Computed values

Crystal & Case & Functional & Remark & O K-edge XANES onset energy at σ = 0.25 Mb [eV] & E$_{centroid}$ (O K-edge XAS, 528–548 eV) [eV] & Position of the 1st of 2 absorption peaks at the O K edge [eV] & Position of the 2nd of 2 oxygen K-edge absorption peaks [eV] \\
\hline
amorphous InGaZnO4 & O atom (of a hydroxyl; neighbours Ga at 2.11 Å (which has 5 O), Zn at 2.11 Å (6 O), In at 2.19 Å (5 O); H at 0.969 Å; 0.97 Å from the defect) at interstitial H (charge +1; as a hydroxyl; nearest metals Ga at 2.6 Å, In at 2.6 Å, Zn at 2.6 Å, Zn at 2.9 Å and Ga at 3.2 Å), 1 eV broadening, energy scale calibrated to ZnO's measured peak & LAK with a full core hole on r²SCAN geometries & such values missed their lab check; a learned potential made the glass; includes a lasting rearrangement of the glass & 533.73 & 539.47 & 535.7 & 542.0 \\